First-principles data

Within ωB97X-D3(BJ), the entrance-channel complex of the gas-phase Ga(CH3O)F2 + CH3OH → Ga(CH3O)2F + HF protolysis (singlet) is found to have a Ga–F distance (bond broken in the reaction) of 1.77 angstrom, a Mayer bond order for the gallium–fluorine bond that undergoes cleavage in the reaction of 0.95, a H–O distance (bond broken in the reaction) of 0.97 angstrom, a Mayer bond order for the hydrogen–oxygen bond that undergoes cleavage in the reaction of 0.93, a d(Ga–O) for the bond formed by the reaction of 2.02 angstrom and a Mayer bond order of the Ga–O bond formed in the reaction of 0.45.